First-principles data

Crystal  Case  Functional  Remark  Density of states within about 0.2 eV of the Fermi level [states/eV per atom]
InSb2Te4  2D sheet, bilayer, parallel stacking, Te over Te  DFT-LDA  doubtful  0.528